First-principles data

Q: What does r2SCAN+rVV10 give for the reaction O-H* + B(OMe)3 → O-B(OMe)2* + MeOH (first ligand exchange) on α-cristobalite SiO2(101) with 4.9 single silanols per nm² (1.63 nm² cell) (remark: not checked against measurements)?
A: The energy of adsorption of the unreacted species (exothermic taken as negative) is -0.95 eV, the E_rxn (non-interacting reactants to non-interacting products) is -0.40 eV, the ΔE (separated reactants → adsorbed products, before desorption) is -0.80 eV and the volatile by-product desorption energy is 0.40 eV.

Q: What does HSE06 + transition-state theory with a kT/h prefactor give for oxygen vacancy near the interface of silicon (001) with HfO₂ (2.7 Å into the amorphous HfO2 from interface 1, the upper (001) face of Si against HfO2, total charge +2, reaction: H in the O vacancy + H on a nearby anion → the vacancy + H2) (remark: one path at one site in one model; not checked against measurements)?
A: The base-10 logarithm of the zero-point-corrected forward rate in s⁻¹ at 125 °C is 1.4 and the base-10 logarithm of the zero-point-corrected forward rate in s⁻¹ at 400 °C is 6.3.

Task: estimate the rev-vdW-DF2 result for a SiBr₃I surface species on C54-TiSi₂(131) with Si and Ti in the outermost layer (axis lengths a < b < c) (remark: an adsorbate has partly split; some starts fell apart, so it may be short-lived).
Answer: vibrational zero-point energy change accompanying adsorption -0.01 eV, q_Bader(ads) -1.01 e, ΔWF on adsorption, 1.11 nm² per adsorbate 0.83 eV and highest harmonic wavenumber of the adsorbate 387 1/cm

Task: estimate the rev-vdW-DF2 result for Si₂Cl₆* dissociation to 2 SiCl₃* on the Si-terminated (112) surface of tetragonal MoSi₂ with 6.5 Cl adatoms per nm² (surface cell area 1.24 nm²) (remark: the surface itself rearranges; the layer rearranges into a higher form than its reference, and a lower one may exist; may include a further rebuilding of the surface; a lower path, on which other bonds change too, may exist).
Answer: Si–Si distance at the transition state (breaking bond) 2.78 Å, magnitude of the TS imaginary frequency with the slab atoms held fixed 11 1/cm, q_Bader(ads) at the TS -0.60 e and zero-point energy correction to the forward activation energy -0.03 eV

Task: estimate the RPBE//rev-vdW-DF2 result for the reaction Al(N(CH3)3)* → Al* + N(CH3)3* on Al-terminated D023-ZrAl3(110).
Answer: activation energy from the adsorbed reactant 0.33 eV

Q: What does r2SCAN meta-GGA give for an In atom (bonded to 6 O; 3.35 Å from the defect) at interstitial H (charge -1; as H on metal; nearest metals In at 1.9 Å, In at 2.0 Å, In at 2.3 Å, Ga at 3.2 Å and In at 3.3 Å) in a-In-Ga-O (cation ratio In:Ga = 2:1) (remark: not checked against measurements; a learned potential made the glass; usually not the lowest form at this charge; without the cell's charged background, about 0.2 eV higher per unit of positive charge; with the core hole its sign may differ)?
A: The initial-state ΔBE(In 1s) vs. the In mean in the defect-free film is 0.16 eV and the initial-state In 1s core-level shift (CLS) from the same atom's binding energy in the pristine structure is 0.11 eV.

Task: estimate the LC-ωPBE-D3(BJ)/SMD//B3LYP-D4 result for H₃PO₄-assisted hydrolysis of the Si–N bond in the silicon nitride cluster model Si(NH₂)(OH)₂-NH₂ in aqueous solution (3 added explicit waters, c(etchant) = 1 mol/L, along the associative path) (remark: this method missed its lab check).
Answer: relative Gibbs energy of TS3 (Si-N scission, 25 °C, separated reactants = 0) -30.3 kJ mol⁻¹

Task: estimate the binary-encounter-Bethe (BEB) theory on G0W0 levels//ωB97X-D3(BJ) result for gaseous Co(EtCp)H (name: (ethylcyclopentadienyl)hydridocobalt) (remark: not checked against measurements).
Answer: maximum of the total ionization cross section σ_ion(E) for electron collisions 20.9 Å² and electron energy at which the ionization cross section peaks 80 eV

Q: What does RPBE//rev-vdW-DF2 give for the reaction Ir(CH2CHCH2)(CO)3(g) + 1/2 O3(g) → Ir(s) + CH2CCH2(g) + 3 CO(g) + 1/2 O2(g) + 1/2 H2O(g) (remark: this method missed its lab check, putting depositions too far uphill)?
A: The ΔE_elec of reaction is 1.15 eV, the free energy change of the reaction at 200 °C, 1 bar of each gas is -1.50 eV, the free energy change of the reaction at 300 °C, 1 bar of each gas is -2.01 eV and the free energy change of the reaction at 400 °C, 1 bar of each gas is -2.50 eV.

Q: What does HSE06 hybrid DFT give for a Pb atom occupying an Al lattice site (PbAl) in α-Al₂O₃ (space group R-3c, No. 167) (most stable geometry for each charge state) (remark: not checked against measurements)?
A: The hydrostatic strain-induced shift in formation energy for charge state q = -1 at ΔV/V = -1.5%, with E_F at the valence band maximum is 468 meV, the hydrostatic strain-induced shift in formation energy for charge state q = -1 at ΔV/V = +1.5%, with E_F at the valence band maximum is -459 meV, the formation energy at -2% (001) biaxial strain relative to the unstrained crystal, charge state -1, Fermi level at the valence band maximum is 1205 meV, the formation energy at +2% (001) biaxial strain relative to the unstrained crystal, charge state -1, Fermi level at the valence band maximum is -1348 meV, the strain-induced shift in formation energy for charge state q = -1 with E_F at the valence band maximum, uniaxial stress along [100], ε = -1% is 203 meV and the strain-induced shift in formation energy for charge state q = -1 with E_F at the valence band maximum, uniaxial stress along [100], ε = +1% is -244 meV.

Task: estimate the r2SCAN meta-GGA result for an extra C atom in amorphous Mo2C (in one cell, at the highest saddle of the easiest endless path, with nearby atoms Mo 1.91, Mo 1.98, Mo 2.14, Mo 2.15, C 2.18 Å away) (remark: a learned potential made the glass).
Answer: magnitude of the imaginary mode of C in a rigid host, lowest of three modes 133 1/cm, partial-Hessian vibrational frequency (only the C atom displaced, middle of three modes) 581 1/cm and vibration frequency of the stiffest of the three carbon modes in a static host 911 1/cm

Task: estimate the r2SCAN on HSE06 geometries result for Zr on La's site next to interstitial O in hexagonal La2O3 (space group P-3m1) (charge +2, spin 1/2, about C1 symmetry, nucleus: La with 7 O at 2.34 to 2.74 Å, 4.76 Å from the atom with the most spin).
Answer: Voronoi spin population of the atom 0.003 electrons

Task: estimate the r2SCAN meta-GGA result for an O atom occupying a N lattice site (ON) in wurtzite AlN (space group P6₃mc, No. 186) (N↑ − N↓ equivalent to 0 μB at q = +1 and 1 μB at q = 0) (remark: one charge is never the lowest (negative U); this method missed its lab check).
Answer: transition level ε(+1/0) measured from the VBM 4.70 eV and transition level ε(+1/0) measured down from the CBM 0.21 eV

Task: estimate the RPBE on rescaled r2SCAN geometries result for a free-standing 1.75 nm thick (100) film of CoSi (space group P213) (32 atomic layers, both faces Co/Si-terminated and cut 0.87 Å above the next Co/Si layer, with 5.2 N atoms/nm² adsorbed in an ordered layer on the top face, 300 K, current along the more conductive in-plane <100> axis) (remark: not checked against measurements; functionals differ widely on its moments).
Answer: G_ball/W 3.67 G₀/nm, specific ballistic conductance G_b/A 0.160 ×10¹⁵ S/m², bulk-normalized ballistic conductance per area 2.12, conductivity ratio σ/σ_bulk assuming equal, constant relaxation times 1.77, majority-spin fraction of the ballistic conductance 55 % and ballistic conductance normalized to the clean-film value in the same crystallographic direction 0.724

Q: What does r2SCAN meta-GGA give for S at an interstitial site (Sᵢ) in ZrN (space group Fm-3m, No. 225) (S kicks out one N and occupies its site, S₂ partial pressure of 1 bar, neglecting compound formation) (remark: not checked against measurements; the lowest interstitial has a host atom off its site, which may take a high barrier to reach; in the undisturbed crystal it would dissolve less, bind to vacancies much more strongly and perhaps move faster; the small cell strains the interstitial, raising its energy)?
A: The log10 of the equilibrium concentration of dissolved S in atoms per host atom at 100 °C is -64.4, the log10 of the equilibrium concentration of dissolved S in atoms per host atom at 400 °C is -37.6 and the log10 of the equilibrium concentration of dissolved S in atoms per host atom at 800 °C is -25.1.

Q: What does B3LYP-D4/C-PCM give for first TS, Si-Si cleavage of Si(OH)₃-SiH₂SiH₃ (Si cluster) by HF, aq. (3 further explicit waters, etchant at 1 mol/L, associative path; at this point: Si-F forms)?
A: The length of the Si–Si bond to the leaving group is 2.337 Å, the imaginary frequency (absolute value) is 139 1/cm, the Si···F distance for the bond being formed is 2.160 Å and the forming bond–leaving group bond angle is 79 degrees.